| Compound | Space group | System | measured | Functional | Result |
|---|---|---|---|---|---|
| BaZr6Pb | Cmcm, No. 63 | - | - | PBEsol | atomic volume 26 Å^3/atom |
| Zn2AlVN4 | Pc, No. 7 | Ag-on-Zn substitution | - | r2SCAN, against HSE06's band edges | acceptor level position above E_v 1.13 eV; distance of the deepest charge transition level from the closer band edge 1.13 eV; defect-related photoluminescence (PL) peak energy 2.02 eV; classical capture barrier height in the configuration coordinate diagram 3.46 eV |
| ordered Ge0.5Si0.5O2 | P3_121, No. 152 | (01-12) surface plane | - | band alignment in G0W0 (on r2SCAN's bands) | G0W0 ionization potential 10.54 eV; E_vac − E_CBM (G0W0, most stable face) 2.34 eV |
| Ta3Be2Si | Pnma, No. 62 | - | - | r2SCAN | magnetic moment 0.0 μB per atom |
| cubic Ag3PO4 | - | - | - | DD-r2SCANH with spin-orbit coupling | computed band gap E_g 2.7 eV |
| LiCaLuMg3N4 | Pc, No. 7 | - | - | r2SCAN+U ΔSCF, scaled to measurement | estimated lowest 4f→5d absorption energy of Ce³⁺ 1.66 eV |
| KSiTe | Fm-3, No. 202 | - | - | HSE06 | computed smallest valence-to-conduction band separation at the same k-point 1.27 eV; bandgap calculated with spin–orbit coupling (SOC) 1.20 eV |
| Tl2HgCdInTa3O14 | C2/c, No. 15 | - | - | r2SCAN+rVV10 | enthalpy of formation -2.1 eV/atom |
| LiBa7Ca8O16 | P1 | - | - | r2SCAN0 | atomic volume 17 Å^3/atom |
| ScGe3 | Cmcm, No. 63 | gallium dissolved at low concentration | - | PBEsol | solution energy of Ga relative to its pure element 0.05 eV; enthalpy of dissolution per Ga atom at saturation 0.13 eV; change in supercell volume due to one Ga atom 0.2 Å³; ΔH_sol(saturation) − ΔH_sol(elemental reference) 0.08 eV |
| GeSb3Te6 | R-3m, No. 166 | - | - | r2SCAN+rVV10 | bulk elastic modulus 34 GPa |
| Na2Lu4Si8PN17 | Cm, No. 8 | - | - | DD-r2SCANH with spin-orbit coupling | DD-r²SCANH direct–fundamental gap difference E_g,dir − E_g 0.66 eV |
| Hg3Zn3Se4S2 | I-42d, No. 122 | - | - | r2SCAN+rVV10 | atomic volume 24 Å^3/atom |
| Al4SiO8 | C2/m | - | Al4SiO8 (mullite, Pbam): band gap 7.7 eV (single crystal, electron energy loss) | HSE06 | computed smallest valence-to-conduction band separation at the same k-point 6.68 eV |
| CdTi2O5 | Cmcm, No. 63 | - | - | r2SCAN | magnetic moment 0.0 μB per atom |
| AgMg6GaSe8 | F-43m, No. 216 | - | - | r2SCAN | magnetic moment 0.0 μB per atom |
| Ti6GaC5Sb | P21/m | - | - | r2SCAN | shear elastic modulus 136 GPa; Young modulus 329 GPa |
| AcO | R3m, No. 160 | - | - | r2SCAN+rVV10 | enthalpy of formation -3.0 eV/atom |
| Al2V2O7 | C2/c, No. 15 | - | - | HSE06 | atomic volume 11 Å^3/atom |
| Sc3ReN4 | P2/c, No. 13 | - | - | a learned potential, on a structure that the potential relaxed and DFT didn't | equilibrium volume V_0 from ML force field relaxation only (no DFT relaxation) 10.61 Å^3/atom; MLIP formation energy (MLIP-relaxed structure, no DFT relaxation) -1.512 eV/atom; MLIP energy above competing phases (MLIP-relaxed structure, no DFT relaxation) 88 meV atom⁻¹ |
| La4Ni3O9 | Cmc2_1, No. 36 | - | - | r2SCAN+U | highest magnetic moment on any atom 1.61 Bohr magnetons; magnetization 0.00 T; energy gain of the FM state over the most stable alternative spin configuration -82 meV per magnetic atom |
| Ba2AlTaO6 | Fm-3m, No. 225 | - | - | r2SCAN | E_ST (hole) 0.31 eV; depth of the hole polaron level 1.20 eV |
| Mg2HfZrO6 | R3, No. 146 | - | - | r2SCAN | computed smallest valence-to-conduction band separation at the same k-point 5.58 eV |
| α-GeSe | - | - | - | the study of doping limits (r2SCAN+rVV10, against HSE06's band edges) | n-type pinning energy below the CBM 0.45 eV |